Simulation summary

Formula  System  Theory  Remark  Initial-state O 1s binding-energy shift (relative to its element's mean in the defect-free film) [eV]  Initial-state O 1s binding-energy shift (relative to the same atom without the defect) [eV]
low-density a-InGaZnO₄ (ρ = 4.75 g/cm³)  O atom (bonded to 2 In, 1 Ga and 1 Zn; 2.34 Å from the defect) at an O vacancy (charge +2; the missing O was bonded to 3 In; nearest metals In at 2.3 Å, In at 2.5 Å, In at 2.7 Å, Ga at 3.2 Å and Ga at 3.6 Å)  r2SCAN meta-GGA  not checked against measurements; a learned potential made the glass; without the cell's charged background, about 0.2 eV higher per unit of positive charge; with the core hole its sign may differ  0.76  0.90